Computed values

## AgInZrTe4 [No. 12]
r2SCAN+rVV10 results
magnetization M: 0.00 Bohr magnetons per atom

## pyrochlore manganese pyroantimonate
r2SCAN+U results
magnetization M: 0.00 Bohr magnetons per atom

## TiVS2 [P-3m1]
r²SCAN results
magnetization M: 0.00 Bohr magnetons per atom

## BiRuF7 [No. 87]
r2SCAN+rVV10 results
remark: the magnetic order is undecided
magnetization M: 0.22 Bohr magnetons per atom